When BrF5 (Cmc21) is calculated with r2SCAN+rVV10, the electric field gradient V_zz at the Br site is -26.63 10²¹ V/m², the EFG asymmetry parameter η at Br is 0.10, the bromine-79 nuclear quadrupole resonance (NQR) frequency is 99.57 MHz and the quadrupole coupling constant (QCC) of bromine-79 is 198.8 MHz.
We ran r2SCAN+rVV10 on NbAuO2Br4 (I4/m) and found that its electric field gradient V_zz at the Br site is 37.68 10²¹ V/m², its EFG asymmetry parameter η at Br is 0.94, its bromine-79 nuclear quadrupole resonance (NQR) frequency is 160.0 MHz and its quadrupole coupling constant (QCC) of bromine-79 is 281.3 MHz.
We ran r2SCAN+rVV10 on NbBr5 (P-1) and found that its electric field gradient V_zz at the Br site is -27.49 10²¹ V/m², its EFG asymmetry parameter η at Br is 0.24, its bromine-79 nuclear quadrupole resonance (NQR) frequency is 103.6 MHz and its quadrupole coupling constant (QCC) of bromine-79 is 205.2 MHz.
We ran r2SCAN with spin-orbit coupling on PtTl2Br4 (I4/mmm) (element: Br) and found that its electric field gradient V_zz at the Br site is 36.18 10²¹ V/m², its EFG asymmetry parameter η at Br is 0.10, its quadrupole coupling constant (QCC) of bromine-79 is 270.0 MHz and its bromine-79 nuclear quadrupole resonance (NQR) frequency is 135.3 MHz.
When NbPtNBr4 (P4) (element: Br) is calculated with r2SCAN+rVV10 with spin-orbit coupling, the electric field gradient V_zz at the Br site is 43.08 10²¹ V/m², the EFG asymmetry parameter η at Br is 0.40, the quadrupole coupling constant (QCC) of bromine-79 is 321.5 MHz and the bromine-79 nuclear quadrupole resonance (NQR) frequency is 164.9 MHz.
When AuBr2Cl (C2/m) is calculated with r2SCAN+rVV10, the electric field gradient V_zz at the Br site is 74.38 10²¹ V/m², the EFG asymmetry parameter η at Br is 0.06, the bromine-79 nuclear quadrupole resonance (NQR) frequency is 277.8 MHz and the quadrupole coupling constant (QCC) of bromine-79 is 555.2 MHz.
We ran r2SCAN+rVV10 on Se3Br2 (C2) and found that its electric field gradient V_zz at the Br site is 73.39 10²¹ V/m², its EFG asymmetry parameter η at Br is 0.22, its bromine-79 nuclear quadrupole resonance (NQR) frequency is 276.0 MHz and its quadrupole coupling constant (QCC) of bromine-79 is 547.8 MHz.
When NbCs2Br6 (Fm-3m) is calculated with r2SCAN+rVV10, the electric field gradient V_zz at the Br site is 16.47 10²¹ V/m², the EFG asymmetry parameter η at Br is 0.36, the bromine-79 nuclear quadrupole resonance (NQR) frequency is 62.8 MHz and the quadrupole coupling constant (QCC) of bromine-79 is 123.0 MHz.
We ran r2SCAN+rVV10 on PdHg2Rb2Br8 (C2/m) and found that its electric field gradient V_zz at the Br site is 45.74 10²¹ V/m², its EFG asymmetry parameter η at Br is 0.10, its bromine-79 nuclear quadrupole resonance (NQR) frequency is 170.97 MHz and its quadrupole coupling constant (QCC) of bromine-79 is 341.43 MHz.
When vacancy-ordered double perovskite Rb2PdBr6 (Fm-3m) is calculated with r2SCAN+rVV10, the electric field gradient V_zz at the Br site is 55.15 10²¹ V/m², the EFG asymmetry parameter η at Br is 0.00, the bromine-79 nuclear quadrupole resonance (NQR) frequency is 205.81 MHz and the quadrupole coupling constant (QCC) of bromine-79 is 411.63 MHz.
When Na2PtBr4 (P4/mmm) is calculated with DFT (r2SCAN), the electric field gradient V_zz at the Br site is 37.71 10²¹ V/m², the EFG asymmetry parameter η at Br is 0.06, the bromine-79 nuclear quadrupole resonance (NQR) frequency is 140.8 MHz and the quadrupole coupling constant (QCC) of bromine-79 is 281.5 MHz.